Simulation summary

compound  symmetry  case  method  remark  smallest-magnitude principal value of the ¹⁹³Ir hyperfine tensor [MHz]  iridium-193 hyperfine tensor eigenvalue with the second-largest absolute value [MHz]  principal value of A(¹⁹³Ir) with the largest magnitude [MHz]
monoclinic ZrO2  P21/c  Ir on Zr's site, charge 0, spin 1/2, about C1 symmetry, nucleus: Ir with 6 O at 1.94 to 2.12 Å, part of the defect and with the most spin  HSE06  transition-metal guests' couplings missed their lab check; much of the isotropic part may be the PAW potential's error; the PAW potential made test molecules' isotropic parts too large; the orbital term is left out, and may be large; the isotropic part lacks core polarization; in a test radical the isotropic part was over 25% off the all-electron value  -22.0  -49.2  -102